Computed values

| Compound | System | Method | Remark | Zinc-67 quadrupolar coupling C_Q [MHz] |
|---|---|---|---|---|
| non-crystalline InGaZnO4 formed by cooling at 270 kelvin per picosecond | Zn atom (bonded to 4 O; 3.58 Å from the defect) at an O vacancy holding one H (charge -1; as H on metal; the missing O was bonded to 2 In, 1 Ga and 1 Zn; nearest metals Zn at 1.8 Å, In at 1.8 Å, Ga at 1.9 Å, In at 2.7 Å and Ga at 3.3 Å) | LAK on r2SCAN geometries | such values missed their lab check; a learned potential made the glass; it may ionize in a larger cell; metals trap two of the electrons, and in HSE06 such forms are almost never as stable as charge +1; includes a lasting rearrangement of the glass | 34.1 |